Calculated properties

[r2SCAN on r2SCAN+rVV10 geometries] suspended 6-cation-layer-thick TiO₂ membrane cut parallel to the (001) plane of anatase (I41/amd), 1:1 replacement of oxygen by NH, 3 per side in a 57 Å² (2×2) cell (remark: not checked against measurements): γ_surf (mean of both faces, relative to the crystal and free NH3 and H2O at 0 K) = 1.89 J m-2, reaction energy relative to the bare film per O replaced by NH, with NH₃ consumed and H₂O released (negative if favorable) = 0.841 eV
[r2SCAN+rVV10] P(OEt)3 adsorbed on bare Cu(111), adsorbed as the whole molecule, 0.67 per square nanometre (remark: this method missed its lab check): adsorption energy, negative when adsorption is favourable = -2.16 eV